Calculated properties

Q: What does RPBE ΔSCF on r²SCAN+rVV10 geometries give for a surface Mo atom (bonded to 10 Mo, and to C of the adsorbate; 0.1 Å above the adsorbate-free surface's top heavy atom) beside intact adsorbed HCHO on Mo(110) (clean surface) (at a coverage of 0.89/nm²)?
A: The core-level Mo 3d5/2 binding energy (from the Fermi level, calibrated to one measured line) is 227.76 eV and the core-level Mo 3d5/2 binding-energy shift (relative to the substrate's own line) is -0.14 eV.

Task: estimate the r²SCAN ΔSCF on r²SCAN+rVV10 geometries result for a Mo atom (in ClMoO2; bonded to 2 O and Cl, and to N of the surface) of the adsorbed product of the step N-H* + MoO2Cl2 → N-MoO2Cl* + HCl on θ-TaN(0001), with a full layer of NH in the places of the next N (at a coverage of 1.12/nm²) (remark: its lab check passed, but had no case like this; an idealized termination; the program warned about the relaxation's electronic state; the slab is probably too thin, so it may be 0.4 eV off; its calibration, in a metal, may not carry over; the product may have lower forms; less sure for a transition metal in a compound).
Answer: core-level Mo 3d5/2 binding energy (from the Fermi level, calibrated to one measured line) 230.32 eV